First-principles data

At the DFT-PBEsol level, the (100) surface of MoO₆TaV [No. 113] (4.8 Å thin film) shows a density of states within about 0.2 eV of the Fermi energy of 0.445 states/eV per atom and a spin polarization around the Fermi energy of 25.70 %.
According to DFT-PBEsol, the (100) surface of AuCu₃ [No. 139] (3.7 Å thin film) has a density of states within about 0.2 eV of the Fermi energy of 0.347 states/eV per atom.